r2SCAN run on CuBaAs2O7 (P2_1/c) finished: ΔE_f = -1.73 eV/atom
r2SCAN run on Al8TiSc3 (R3m) finished: ΔE_f = -0.48 eV/atom
r2SCAN run on Rb5SbO4F2 (Amm2) finished: ΔE_f = -2.07 eV/atom
r2SCAN+rVV10 run on C9H9F3N2O3S (P2_1) finished: ΔE_f = -0.53 eV/atom